Within DFT (r2SCAN), AuPt3O6 in Cmmm, orthorhombic is found to have a plasma frequency of 2.14 eV, a rms Fermi velocity of 3.66 ×10⁵ m/s, a resistivity times mean free path of 42.0 ×10⁻¹⁶ Ω m², a lowest plasma frequency of 1.43 eV, a highest plasma frequency of 2.99 eV and a resistivity times mean free path along best axis of 22.7 ×10⁻¹⁶ Ω m².
CoLaBN in P4/nmm, tetragonal was studied in DFT (r2SCAN), where its plasma frequency equals 2.63 eV, its rms Fermi velocity equals 4.25 ×10⁵ m/s, its resistivity times mean free path equals 32.2 ×10⁻¹⁶ Ω m², its lowest plasma frequency equals 2.55 eV, its highest plasma frequency equals 2.67 eV and its resistivity times mean free path along best axis equals 30.7 ×10⁻¹⁶ Ω m².
Within DFT (r2SCAN), ordered Rh2ZnSn0.5Si0.5 in P4/mmm, tetragonal is found to have a plasma frequency of 5.16 eV, a rms Fermi velocity of 7.03 ×10⁵ m/s, a resistivity times mean free path of 13.8 ×10⁻¹⁶ Ω m², a lowest plasma frequency of 4.81 eV, a highest plasma frequency of 5.80 eV and a resistivity times mean free path along best axis of 10.3 ×10⁻¹⁶ Ω m².
Within DFT (r2SCAN), In4Mg4La5 in I4/m, tetragonal is found to have a plasma frequency of 2.11 eV, a rms Fermi velocity of 2.92 ×10⁵ m/s, a resistivity times mean free path of 35.3 ×10⁻¹⁶ Ω m², a lowest plasma frequency of 1.94 eV, a highest plasma frequency of 2.42 eV and a resistivity times mean free path along best axis of 27.6 ×10⁻¹⁶ Ω m².
Ru3Ni3V2 in Pmmm, orthorhombic was studied in DFT (r2SCAN), where its plasma frequency equals 4.08 eV, its rms Fermi velocity equals 3.47 ×10⁵ m/s, its resistivity times mean free path equals 11.4 ×10⁻¹⁶ Ω m², its lowest plasma frequency equals 2.76 eV, its highest plasma frequency equals 4.84 eV and its resistivity times mean free path along best axis equals 7.69 ×10⁻¹⁶ Ω m².
Within DFT (r2SCAN), Gd2Ru3Ge5 in Ibam is found to have a plasma frequency of 1.33 eV, a rms Fermi velocity of 3.14 ×10⁵ m/s, a resistivity times mean free path of 94.8 ×10⁻¹⁶ Ω m², a lowest plasma frequency of 0.79 eV, a highest plasma frequency of 1.80 eV and a resistivity times mean free path along best axis of 57.9 ×10⁻¹⁶ Ω m².
Within DFT (r2SCAN), Hf2Rh4Pd2B in I4/mmm is found to have a plasma frequency of 3.10 eV, a rms Fermi velocity of 3.06 ×10⁵ m/s, a resistivity times mean free path of 18.9 ×10⁻¹⁶ Ω m², a lowest plasma frequency of 2.86 eV, a highest plasma frequency of 3.21 eV and a resistivity times mean free path along best axis of 16.9 ×10⁻¹⁶ Ω m².
Within DFT (r2SCAN), RhRe4Ti5 in P4/mmm, tetragonal is found to have a plasma frequency of 5.11 eV, a rms Fermi velocity of 5.33 ×10⁵ m/s, a resistivity times mean free path of 10.7 ×10⁻¹⁶ Ω m², a lowest plasma frequency of 3.68 eV, a highest plasma frequency of 5.70 eV and a resistivity times mean free path along best axis of 8.62 ×10⁻¹⁶ Ω m².
Cu2Si in P-62m was studied in DFT (r2SCAN), where its plasma frequency equals 4.98 eV, its rms Fermi velocity equals 7.17 ×10⁵ m/s, its resistivity times mean free path equals 15.5 ×10⁻¹⁶ Ω m², its lowest plasma frequency equals 4.87 eV, its highest plasma frequency equals 5.19 eV and its resistivity times mean free path along best axis equals 13.5 ×10⁻¹⁶ Ω m².
Within DFT (r2SCAN), pyrite-type RhTe2 is found to have a plasma frequency of 4.01 eV, a rms Fermi velocity of 4.69 ×10⁵ m/s and a resistivity times mean free path of 15.0 ×10⁻¹⁶ Ω m².
Within DFT (r2SCAN), In3Pt3La in P6_3/m, hexagonal is found to have a plasma frequency of 3.03 eV, a rms Fermi velocity of 3.86 ×10⁵ m/s, a resistivity times mean free path of 23.3 ×10⁻¹⁶ Ω m², a lowest plasma frequency of 2.55 eV, a highest plasma frequency of 3.80 eV and a resistivity times mean free path along best axis of 16.4 ×10⁻¹⁶ Ω m².
Within DFT (r2SCAN), Zn9Pt2Ca in I4_1/amd, tetragonal is found to have a plasma frequency of 3.75 eV, a rms Fermi velocity of 4.06 ×10⁵ m/s, a resistivity times mean free path of 16.3 ×10⁻¹⁶ Ω m², a lowest plasma frequency of 3.68 eV, a highest plasma frequency of 3.88 eV and a resistivity times mean free path along best axis of 15.4 ×10⁻¹⁶ Ω m².
lacunar spinel Ta4GaSe8 was studied in DFT (r2SCAN), where its plasma frequency equals 1.28 eV, its rms Fermi velocity equals 1.52 ×10⁵ m/s and its resistivity times mean free path equals 48.2 ×10⁻¹⁶ Ω m².
Ba3Sr3Au4 in Amm2 was studied in DFT (r2SCAN), where its plasma frequency equals 2.20 eV, its rms Fermi velocity equals 3.04 ×10⁵ m/s, its resistivity times mean free path equals 32.4 ×10⁻¹⁶ Ω m², its lowest plasma frequency equals 1.95 eV, its highest plasma frequency equals 2.42 eV and its resistivity times mean free path along best axis equals 27.9 ×10⁻¹⁶ Ω m².
Within r2SCAN+rVV10, Am2RbSbS8 in Cm, monoclinic is found to have a plasma frequency of 0.68 eV, a rms Fermi velocity of 1.17 ×10⁵ m/s, a resistivity times mean free path of 142 ×10⁻¹⁶ Ω m², a lowest plasma frequency of 0.35 eV, a highest plasma frequency of 0.84 eV and a resistivity times mean free path along best axis of 96.6 ×10⁻¹⁶ Ω m².
Ga4Pd5Sr2 in Fmmm, orthorhombic was studied in DFT (r2SCAN), where its plasma frequency equals 3.35 eV, its rms Fermi velocity equals 4.55 ×10⁵ m/s, its resistivity times mean free path equals 21.9 ×10⁻¹⁶ Ω m², its lowest plasma frequency equals 2.65 eV, its highest plasma frequency equals 4.32 eV and its resistivity times mean free path along best axis equals 14.5 ×10⁻¹⁶ Ω m².
Within DFT (r2SCAN), In2Ag2Sr in Pnma, orthorhombic is found to have a plasma frequency of 3.71 eV, a rms Fermi velocity of 5.18 ×10⁵ m/s, a resistivity times mean free path of 20.5 ×10⁻¹⁶ Ω m², a lowest plasma frequency of 2.94 eV, a highest plasma frequency of 4.53 eV and a resistivity times mean free path along best axis of 14.3 ×10⁻¹⁶ Ω m².
Al6Ag4Ba in P-6m2, hexagonal was studied in DFT (r2SCAN), where its plasma frequency equals 4.38 eV, its rms Fermi velocity equals 7.62 ×10⁵ m/s, its resistivity times mean free path equals 21.2 ×10⁻¹⁶ Ω m², its lowest plasma frequency equals 3.73 eV, its highest plasma frequency equals 5.47 eV and its resistivity times mean free path along best axis equals 14.3 ×10⁻¹⁶ Ω m².
La7SiBi2N2 in I4/mmm, tetragonal was studied in r2SCAN+rVV10, where its plasma frequency equals 3.15 eV, its rms Fermi velocity equals 3.74 ×10⁵ m/s, its resistivity times mean free path equals 19.9 ×10⁻¹⁶ Ω m², its lowest plasma frequency equals 1.45 eV, its highest plasma frequency equals 3.72 eV and its resistivity times mean free path along best axis equals 14.5 ×10⁻¹⁶ Ω m².
In3Pt2TiY2 in Amm2, orthorhombic was studied in DFT (r2SCAN), where its plasma frequency equals 3.59 eV, its rms Fermi velocity equals 4.55 ×10⁵ m/s, its resistivity times mean free path equals 18.5 ×10⁻¹⁶ Ω m², its lowest plasma frequency equals 2.53 eV, its highest plasma frequency equals 4.91 eV and its resistivity times mean free path along best axis equals 11.1 ×10⁻¹⁶ Ω m².
Pb3Pt2PdEu2La in Amm2, orthorhombic was studied in DFT (r2SCAN), where its plasma frequency equals 2.36 eV, its rms Fermi velocity equals 2.42 ×10⁵ m/s, its resistivity times mean free path equals 25.2 ×10⁻¹⁶ Ω m², its lowest plasma frequency equals 1.75 eV, its highest plasma frequency equals 3.22 eV and its resistivity times mean free path along best axis equals 14.7 ×10⁻¹⁶ Ω m².
Within DFT (r2SCAN), In3Y2Ba in P4/mmm, tetragonal is found to have a plasma frequency of 3.56 eV, a rms Fermi velocity of 4.67 ×10⁵ m/s, a resistivity times mean free path of 21.2 ×10⁻¹⁶ Ω m², a lowest plasma frequency of 2.13 eV, a highest plasma frequency of 4.09 eV and a resistivity times mean free path along best axis of 16.2 ×10⁻¹⁶ Ω m².
Zn3NiY in P2_1/m, monoclinic was studied in DFT (r2SCAN), where its plasma frequency equals 4.37 eV, its rms Fermi velocity equals 4.44 ×10⁵ m/s, its resistivity times mean free path equals 12.1 ×10⁻¹⁶ Ω m², its lowest plasma frequency equals 3.64 eV, its highest plasma frequency equals 5.01 eV and its resistivity times mean free path along best axis equals 9.30 ×10⁻¹⁶ Ω m².
Within r2SCAN+rVV10, La6Sb3AsP2 in C2/m is found to have a plasma frequency of 1.02 eV, a rms Fermi velocity of 4.11 ×10⁵ m/s, a resistivity times mean free path of 202 ×10⁻¹⁶ Ω m², a lowest plasma frequency of 0.95 eV, a highest plasma frequency of 1.07 eV and a resistivity times mean free path along best axis of 186 ×10⁻¹⁶ Ω m².